Calculated properties

| Formula | Space group | System | Method | Remark | Result | experiment |
|---|---|---|---|---|---|---|
| NaInSiO₄ | I-4 | - | r²SCAN | - | calculated band gap 3.38 eV | - |
| FeV | Pm-3m | -3% biaxial strain in the (001) plane | r²SCAN | doubtful | crystallographic density D_x 7.319 g/cc; mean nearest-neighbour (NN) spacing 2.507 Å; shortest V–neighbor distance in the first coordination shell 2.507 Å; largest V–ligand distance in the first coordination shell 2.507 Å; out-of-plane strain ε_⊥ for the (001) orientation 1.413 % | - |
| ZnHfO3 | R3c | - | G0W0+BSE | - | refractive index n at 589 nm with electron-hole interaction 2.102 | - |
| Nb₅Pt₃ | Cmmm | - | r²SCAN | - | mean density of states in a window of roughly ±0.2 eV centred on E_F 0.719 states/eV per atom | - |
| beta-KrF₂ | - | - | BEEF-vdW | - | formation energy from the elements -0.12 eV/atom | KrF2 (solid): formation enthalpy = 20 kJ/mol (298 K) |
| CaZnO2 | P-4m2 | - | r²SCAN-L | - | formation energy from the elements -2.22 eV/atom | - |
| ordered BaZn₁.₅Cd₀.₅O₃ | C2 | - | HSE06 | doubtful: it includes the strain energy of another functional's geometry | alloy formation enthalpy from the Immm parent compounds BaZn₂O₃ and BaCd₂O₃ 17.10 meV/atom | - |
| Cu₂InN | R-3m | - | PBEsol | doubtful | free-carrier plasma energy in the c direction 4.513 eV; ρλ along the c-axis 16.55 10⁻¹⁶ Ω m² | - |